Computed values

Task: estimate the vdW-DF result for willemite-II Si3N4 in I-43d.
Answer: E − E(P63/m) 88.03 meV/atom